Relaxed structures from a DFT study of MoO2(acac)2 adsorbed on Mo(110) precovered with 4.6 NH per nm²

They can include metastable forms and reference structures, such as a clean host or a free molecule. Learned potentials proposed many of the starting structures, and made any amorphous part.

A slab (C10H22Mo101N8O6), relaxed in rev-vdW-DF2 with the first 50 atoms held:
147
Lattice="13.6343 0 0 -4.5448 12.8545 0 0 0 25" pbc="T T F"
Mo 0 0 6
Mo 2.727 0 6
Mo 5.454 0 6
Mo 8.181 0 6
Mo 10.907 0 6
Mo -0.909 2.571 6
Mo 1.818 2.571 6
Mo 4.545 2.571 6
Mo 7.272 2.571 6
Mo 9.998 2.571 6
Mo -1.818 5.142 6
Mo 0.909 5.142 6
Mo 3.636 5.142 6
Mo 6.363 5.142 6
Mo 9.089 5.142 6
Mo -2.727 7.713 6
Mo 0 7.713 6
Mo 2.727 7.713 6
Mo 5.454 7.713 6
Mo 8.181 7.713 6
Mo -3.636 10.284 6
Mo -0.909 10.284 6
Mo 1.818 10.284 6
Mo 4.545 10.284 6
Mo 7.272 10.284 6
Mo 0.909 1.286 8.226
Mo 3.636 1.286 8.226
Mo 6.363 1.286 8.226
Mo 9.089 1.286 8.226
Mo 11.816 1.286 8.226
Mo 0 3.856 8.226
Mo 2.727 3.856 8.226
Mo 5.454 3.856 8.226
Mo 8.181 3.856 8.226
Mo 10.907 3.856 8.226
Mo -0.909 6.427 8.226
Mo 1.818 6.427 8.226
Mo 4.545 6.427 8.226
Mo 7.272 6.427 8.226
Mo 9.999 6.427 8.226
Mo -1.818 8.998 8.226
Mo 0.909 8.998 8.226
Mo 3.636 8.998 8.226
Mo 6.363 8.998 8.226
Mo 9.089 8.998 8.226
Mo -2.727 11.569 8.226
Mo 0 11.569 8.226
Mo 2.727 11.569 8.226
Mo 5.454 11.569 8.226
Mo 8.181 11.569 8.226
Mo 4.56 2.556 10.412
Mo 9.986 2.562 10.423
Mo -1.814 5.145 10.448
Mo 0.895 5.12 10.419
Mo 9.111 5.159 10.432
Mo 0.037 7.718 10.4
Mo 2.731 7.723 10.445
Mo -3.616 10.263 10.434
Mo 4.54 10.328 10.406
Mo 7.271 10.264 10.417
Mo 0.885 12.816 10.436
Mo 2.702 0.003 10.46
Mo 8.18 0.013 10.47
Mo 10.889 0.017 10.48
Mo 1.822 2.569 10.453
Mo 7.254 2.564 10.465
Mo 12.71 2.574 10.459
Mo 3.651 5.122 10.501
Mo 6.373 5.124 10.499
Mo -2.697 7.724 10.507
Mo 5.473 7.697 10.486
Mo 8.214 7.69 10.461
Mo -0.899 10.292 10.487
Mo 1.811 10.281 10.465
Mo -4.539 12.843 10.484
Mo 8.189 11.541 12.549
Mo 3.59 1.295 12.619
Mo 6.178 1.281 12.59
Mo 10.875 3.714 12.645
Mo -0.035 3.878 12.604
Mo 2.715 3.863 12.557
Mo 8.325 3.947 12.632
Mo 1.839 6.383 12.636
Mo -0.701 6.476 12.613
Mo 3.774 9.042 12.603
Mo 6.32 9.036 12.583
Mo 11.77 1.28 12.688
Mo 0.837 1.35 12.705
Mo 8.94 1.369 12.695
Mo 5.543 3.892 12.707
Mo 10.148 6.32 12.708
Mo 4.512 6.453 12.669
Mo 7.376 6.455 12.73
Mo -1.689 8.883 12.651
Mo 9.114 8.95 12.745
Mo 0.994 8.981 12.737
Mo -2.696 11.475 12.747
Mo -0.045 11.571 12.69
Mo 2.736 11.593 12.708
Mo 5.459 11.577 12.71
N 7.26 2.585 13.806
N -1.755 5.125 13.786
N 5.859 5.567 13.939
N 2.653 7.828 13.865
N 10.519 7.995 13.914
N 7.589 8.129 13.945
O 6.961 12.541 13.935
N 4.128 12.552 13.949
N 1.347 10.64 13.957
O 9.452 10.66 13.954
C 2.641 0.977 14.662
O 1.213 1.158 14.706
H -0.392 12.264 14.727
C -1.51 12.355 14.669
H 7.262 2.572 14.834
H -1.703 5.104 14.812
Mo 8.905 12.459 14.848
H 2.7 7.799 14.89
H 10.584 7.96 14.939
H 5.92 5.576 14.963
H 7.627 8.192 14.969
H 1.425 10.596 14.98
H 4.177 12.612 14.974
H -0.635 9.927 15.619
H 2.969 2.853 15.695
C -2.087 11.522 15.693
H 4.331 1.712 15.81
C 3.233 1.789 15.807
O 7.738 11.101 15.937
O 12.612 1.044 16.068
H 5.476 9.684 16.073
O -3.261 11.741 16.148
H 10.589 2.858 16.237
C -1.312 10.408 16.339
C 6.666 11.368 16.592
C 11.482 0.984 16.68
H 2.837 1.433 16.778
H -2.005 9.663 16.754
C 6.221 12.656 16.924
C 5.863 10.16 16.992
C 10.942 2.312 17.131
H -0.712 10.817 17.17
H 6.514 9.428 17.491
H 5.295 12.739 17.494
H 11.746 2.909 17.584
H 5.022 10.413 17.65
H 10.108 2.209 17.835

A slab (C10H22Mo101N8O6), relaxed in rev-vdW-DF2 with the first 50 atoms held:
147
Lattice="13.6343 0 0 -4.5448 12.8545 0 0 0 25" pbc="T T F"
Mo 0 0 6
Mo 2.727 0 6
Mo 5.454 0 6
Mo 8.181 0 6
Mo 10.907 0 6
Mo -0.909 2.571 6
Mo 1.818 2.571 6
Mo 4.545 2.571 6
Mo 7.272 2.571 6
Mo 9.998 2.571 6
Mo -1.818 5.142 6
Mo 0.909 5.142 6
Mo 3.636 5.142 6
Mo 6.363 5.142 6
Mo 9.089 5.142 6
Mo -2.727 7.713 6
Mo 0 7.713 6
Mo 2.727 7.713 6
Mo 5.454 7.713 6
Mo 8.181 7.713 6
Mo -3.636 10.284 6
Mo -0.909 10.284 6
Mo 1.818 10.284 6
Mo 4.545 10.284 6
Mo 7.272 10.284 6
Mo 0.909 1.286 8.226
Mo 3.636 1.286 8.226
Mo 6.363 1.286 8.226
Mo 9.089 1.286 8.226
Mo 11.816 1.286 8.226
Mo 0 3.856 8.226
Mo 2.727 3.856 8.226
Mo 5.454 3.856 8.226
Mo 8.181 3.856 8.226
Mo 10.907 3.856 8.226
Mo -0.909 6.427 8.226
Mo 1.818 6.427 8.226
Mo 4.545 6.427 8.226
Mo 7.272 6.427 8.226
Mo 9.999 6.427 8.226
Mo -1.818 8.998 8.226
Mo 0.909 8.998 8.226
Mo 3.636 8.998 8.226
Mo 6.363 8.998 8.226
Mo 9.089 8.998 8.226
Mo -2.727 11.569 8.226
Mo 0 11.569 8.226
Mo 2.727 11.569 8.226
Mo 5.454 11.569 8.226
Mo 8.181 11.569 8.226
Mo 4.568 2.552 10.4
Mo 9.983 2.559 10.426
Mo 12.7 2.573 10.44
Mo 9.113 5.161 10.428
Mo 0.033 7.741 10.417
Mo 2.743 7.735 10.445
Mo -3.629 10.264 10.432
Mo -0.916 10.311 10.449
Mo 1.817 10.296 10.436
Mo 4.52 10.319 10.416
Mo 7.257 10.265 10.426
Mo 0.876 12.829 10.429
Mo 2.698 0.007 10.465
Mo 8.163 0.003 10.495
Mo 10.877 0.013 10.483
Mo 1.812 2.575 10.479
Mo 7.261 2.562 10.461
Mo 0.892 5.139 10.463
Mo 3.646 5.133 10.502
Mo 6.385 5.117 10.481
Mo 11.818 5.134 10.458
Mo -2.705 7.725 10.495
Mo 5.463 7.703 10.484
Mo 8.21 7.693 10.461
Mo 9.088 12.846 10.475
Mo 8.177 11.564 12.547
Mo 3.601 1.298 12.642
Mo 6.186 1.255 12.612
Mo 2.798 3.809 12.599
Mo 10.894 3.76 12.647
Mo 8.331 3.964 12.628
Mo 4.565 6.434 12.647
Mo -0.78 6.554 12.624
Mo 0.871 9.056 12.566
Mo 6.274 9.06 12.575
Mo -0.019 11.569 12.642
Mo 0.808 1.329 12.686
Mo 11.786 1.328 12.686
Mo 8.952 1.394 12.685
Mo -0.027 3.903 12.684
Mo 5.545 3.862 12.695
Mo 10.121 6.339 12.711
Mo 1.796 6.442 12.696
Mo 7.368 6.458 12.724
Mo -1.744 8.944 12.662
Mo 3.622 9.014 12.654
Mo 9.074 8.955 12.738
Mo -2.705 11.464 12.749
Mo 2.714 11.572 12.673
Mo 5.468 11.581 12.707
N 7.264 2.593 13.794
N -1.709 5.133 13.817
N 1.503 4.718 13.907
N 5.882 5.531 13.934
N 3.22 7.407 13.925
N 10.484 8.011 13.921
N 7.545 8.151 13.933
O 9.428 10.67 13.945
N 4.089 12.56 13.904
O 6.972 12.583 13.927
C -1.459 12.324 14.605
C 2.714 0.956 14.67
O 1.288 1.157 14.675
H -0.33 12.211 14.668
H 7.267 2.588 14.823
H -1.696 5.14 14.845
Mo 8.952 12.475 14.841
H 1.464 4.71 14.934
H 10.529 7.984 14.948
H 4.056 12.619 14.93
H 5.935 5.534 14.959
H 3.186 7.452 14.95
H 7.588 8.216 14.957
C -2.035 11.483 15.628
H -0.373 10.099 15.698
H 3.069 2.763 15.806
H 4.388 1.573 15.899
C 3.293 1.687 15.871
O 7.761 11.147 15.941
H 5.437 9.81 16.049
O 12.7 1.078 16.07
O -3.201 11.725 16.104
H 10.724 2.94 16.246
C -1.257 10.381 16.286
H -1.898 9.501 16.442
C 6.692 11.437 16.59
C 11.57 1.044 16.685
H 2.864 1.296 16.814
C 6.279 12.735 16.927
C 5.853 10.25 16.974
C 11.062 2.384 17.139
H -0.937 10.734 17.282
H 6.485 9.483 17.446
H 5.351 12.84 17.49
H 11.88 2.959 17.595
H 5.029 10.515 17.648
H 10.225 2.3 17.842

A slab (C10H22Mo101N8O6), relaxed in rev-vdW-DF2 with the first 50 atoms held:
147
Lattice="13.6343 0 0 -4.5448 12.8545 0 0 0 25" pbc="T T F"
Mo 0 0 6
Mo 2.727 0 6
Mo 5.454 0 6
Mo 8.181 0 6
Mo 10.907 0 6
Mo -0.909 2.571 6
Mo 1.818 2.571 6
Mo 4.545 2.571 6
Mo 7.272 2.571 6
Mo 9.998 2.571 6
Mo -1.818 5.142 6
Mo 0.909 5.142 6
Mo 3.636 5.142 6
Mo 6.363 5.142 6
Mo 9.089 5.142 6
Mo -2.727 7.713 6
Mo 0 7.713 6
Mo 2.727 7.713 6
Mo 5.454 7.713 6
Mo 8.181 7.713 6
Mo -3.636 10.284 6
Mo -0.909 10.284 6
Mo 1.818 10.284 6
Mo 4.545 10.284 6
Mo 7.272 10.284 6
Mo 0.909 1.286 8.226
Mo 3.636 1.286 8.226
Mo 6.363 1.286 8.226
Mo 9.089 1.286 8.226
Mo 11.816 1.286 8.226
Mo 0 3.856 8.226
Mo 2.727 3.856 8.226
Mo 5.454 3.856 8.226
Mo 8.181 3.856 8.226
Mo 10.907 3.856 8.226
Mo -0.909 6.427 8.226
Mo 1.818 6.427 8.226
Mo 4.545 6.427 8.226
Mo 7.272 6.427 8.226
Mo 9.999 6.427 8.226
Mo -1.818 8.998 8.226
Mo 0.909 8.998 8.226
Mo 3.636 8.998 8.226
Mo 6.363 8.998 8.226
Mo 9.089 8.998 8.226
Mo -2.727 11.569 8.226
Mo 0 11.569 8.226
Mo 2.727 11.569 8.226
Mo 5.454 11.569 8.226
Mo 8.181 11.569 8.226
Mo 4.564 2.551 10.398
Mo 9.987 2.564 10.426
Mo 12.699 2.573 10.447
Mo 9.116 5.167 10.443
Mo 0.024 7.712 10.389
Mo 1.81 10.294 10.449
Mo 4.518 10.325 10.425
Mo 7.262 10.261 10.428
Mo 10.001 10.27 10.414
Mo 0.879 12.824 10.433
Mo 2.699 0.004 10.467
Mo 8.182 0.016 10.463
Mo 10.883 0.015 10.486
Mo 1.811 2.576 10.477
Mo 7.263 2.563 10.458
Mo -1.814 5.131 10.452
Mo 0.888 5.137 10.47
Mo 3.645 5.131 10.5
Mo 6.384 5.118 10.474
Mo -2.701 7.725 10.474
Mo 2.731 7.736 10.461
Mo 5.459 7.709 10.488
Mo 8.212 7.703 10.455
Mo -0.914 10.3 10.487
Mo 9.088 12.849 10.475
Mo 8.177 11.548 12.539
Mo 3.587 1.305 12.643
Mo 6.183 1.262 12.591
Mo 10.881 3.745 12.647
Mo 2.794 3.82 12.599
Mo 8.309 3.935 12.632
Mo 4.574 6.417 12.647
Mo 10.123 6.354 12.632
Mo -0.828 6.6 12.63
Mo -1.755 8.966 12.572
Mo 0.873 9.033 12.643
Mo 6.306 9.047 12.568
Mo 0.815 1.332 12.69
Mo 11.785 1.322 12.691
Mo 8.941 1.365 12.684
Mo -0.027 3.923 12.681
Mo 5.527 3.861 12.699
Mo 7.374 6.447 12.719
Mo 1.797 6.469 12.697
Mo 9.136 8.943 12.706
Mo 3.683 8.981 12.676
Mo -0.032 11.601 12.712
Mo 2.733 11.585 12.691
Mo 5.453 11.575 12.709
Mo -2.706 11.495 12.763
N 7.282 2.553 13.801
N -1.736 5.145 13.791
N 1.493 4.745 13.902
N 5.904 5.521 13.938
N 3.264 7.37 13.946
N 7.626 8.14 13.911
N 1.397 10.562 13.949
O 9.433 10.628 13.945
N 4.118 12.545 13.94
O 6.964 12.558 13.912
C 2.663 0.951 14.68
O 1.234 1.15 14.691
H -0.39 12.216 14.736
C -1.51 12.325 14.674
H 7.279 2.543 14.83
H -1.756 5.167 14.818
Mo 8.915 12.45 14.838
H 1.457 4.745 14.929
H 7.687 8.239 14.932
H 5.946 5.523 14.963
H 3.251 7.393 14.972
H 1.455 10.506 14.973
H 4.152 12.607 14.966
H -0.57 9.95 15.622
C -2.105 11.473 15.669
H 3.011 2.797 15.758
H 4.341 1.624 15.877
C 3.245 1.726 15.854
O 7.72 11.105 15.914
H 5.428 9.732 16.024
O 12.632 1.047 16.051
O -3.27 11.724 16.142
H 10.626 2.88 16.218
C -1.386 10.299 16.267
H -2.095 9.477 16.437
C 6.649 11.385 16.565
C 11.501 0.998 16.663
H 2.825 1.358 16.811
C 6.223 12.679 16.903
C 5.822 10.189 16.95
C 10.973 2.331 17.113
H -0.976 10.597 17.248
H 6.459 9.438 17.44
H 5.297 12.773 17.469
H 11.782 2.92 17.567
H 4.986 10.449 17.61
H 10.137 2.236 17.817

A slab (C10H22Mo101N8O6), relaxed in rev-vdW-DF2 with the first 50 atoms held:
147
Lattice="13.6343 0 0 -4.5448 12.8545 0 0 0 25" pbc="T T F"
Mo 0 0 6
Mo 2.727 0 6
Mo 5.454 0 6
Mo 8.181 0 6
Mo 10.907 0 6
Mo -0.909 2.571 6
Mo 1.818 2.571 6
Mo 4.545 2.571 6
Mo 7.272 2.571 6
Mo 9.998 2.571 6
Mo -1.818 5.142 6
Mo 0.909 5.142 6
Mo 3.636 5.142 6
Mo 6.363 5.142 6
Mo 9.089 5.142 6
Mo -2.727 7.713 6
Mo 0 7.713 6
Mo 2.727 7.713 6
Mo 5.454 7.713 6
Mo 8.181 7.713 6
Mo -3.636 10.284 6
Mo -0.909 10.284 6
Mo 1.818 10.284 6
Mo 4.545 10.284 6
Mo 7.272 10.284 6
Mo 0.909 1.286 8.226
Mo 3.636 1.286 8.226
Mo 6.363 1.286 8.226
Mo 9.089 1.286 8.226
Mo 11.816 1.286 8.226
Mo 0 3.856 8.226
Mo 2.727 3.856 8.226
Mo 5.454 3.856 8.226
Mo 8.181 3.856 8.226
Mo 10.907 3.856 8.226
Mo -0.909 6.427 8.226
Mo 1.818 6.427 8.226
Mo 4.545 6.427 8.226
Mo 7.272 6.427 8.226
Mo 9.999 6.427 8.226
Mo -1.818 8.998 8.226
Mo 0.909 8.998 8.226
Mo 3.636 8.998 8.226
Mo 6.363 8.998 8.226
Mo 9.089 8.998 8.226
Mo -2.727 11.569 8.226
Mo 0 11.569 8.226
Mo 2.727 11.569 8.226
Mo 5.454 11.569 8.226
Mo 8.181 11.569 8.226
Mo 8.188 0.037 10.431
Mo 10.919 0 10.442
Mo 1.842 2.554 10.437
Mo 4.528 2.551 10.405
Mo 12.704 2.553 10.425
Mo 3.636 5.122 10.446
Mo 0.913 5.152 10.444
Mo 9.082 5.151 10.415
Mo -0.009 7.686 10.423
Mo 8.199 7.748 10.439
Mo -0.876 10.281 10.44
Mo 1.801 10.282 10.416
Mo 7.263 2.582 10.49
Mo 9.963 2.613 10.467
Mo 6.356 5.149 10.458
Mo 11.794 5.153 10.472
Mo -2.712 7.71 10.472
Mo 2.753 7.709 10.5
Mo 5.454 7.708 10.486
Mo -3.611 10.278 10.466
Mo 4.538 10.284 10.51
Mo 7.303 10.291 10.452
Mo -4.501 12.842 10.466
Mo -1.799 12.843 10.479
Mo 0.915 12.844 10.461
Mo -0.003 3.757 12.502
Mo 11.81 1.294 12.554
Mo 5.26 3.84 12.624
Mo 1.77 6.335 12.645
Mo 7.395 6.521 12.612
Mo 0.839 8.858 12.608
Mo -1.757 8.977 12.645
Mo 9.151 9.003 12.637
Mo 3.518 9.057 12.646
Mo -2.606 11.493 12.648
Mo 0.197 11.474 12.623
Mo 5.518 11.588 12.609
Mo 0.921 1.254 12.69
Mo 3.666 1.259 12.676
Mo 6.29 1.388 12.654
Mo 2.713 3.821 12.671
Mo 10.755 3.844 12.676
Mo 8.035 3.975 12.706
Mo 9.973 6.369 12.651
Mo 4.626 6.486 12.681
Mo 6.423 9.028 12.728
Mo 8.288 11.566 12.748
Mo 2.835 11.773 12.668
Mo 9.082 1.321 12.775
Mo -0.845 6.329 12.754
N 6.302 5.205 13.806
N 1.837 10.28 13.766
N 2.313 0.254 13.906
N 7.676 2.318 13.931
N 10.578 7.934 13.886
N 4.879 8.174 13.92
O 13.114 0.646 13.995
O 10.606 2.238 13.99
N 6.829 10.675 13.963
N 4.263 12.477 13.984
O -0.534 4.824 14.264
C 0.561 5.673 14.624
Mo 12.538 2.711 14.748
C 1.841 4.891 14.737
H 6.312 5.205 14.835
H 1.795 10.274 14.793
H 2.3 0.197 14.932
H 10.585 7.917 14.911
H 4.959 8.146 14.944
H 7.608 2.36 14.956
H 6.849 10.722 14.989
H 4.272 12.511 15.01
H 2.683 5.508 15.082
C 1.809 3.638 15.461
O 0.76 2.915 15.672
H -0.727 7.056 15.696
C 0.211 6.501 15.846
H 3.938 3.731 15.861
O 11.399 3.991 15.904
H 9.075 5.26 15.978
H 1.01 7.233 16.037
H 3.201 2.123 16.11
O 11.959 1.294 16.166
C 3.041 3.205 16.215
C 10.366 3.698 16.617
H 0.095 5.85 16.733
H 5.873 12.079 16.833
C 10.904 1.305 16.903
C 9.482 4.87 16.931
C 10.065 2.411 17.086
H 2.892 3.419 17.289
H 10.077 5.681 17.379
C 10.612 0 17.594
H 8.657 4.606 17.604
H 9.186 2.292 17.719
H 6.953 12.529 18.159
H 9.751 0.066 18.27
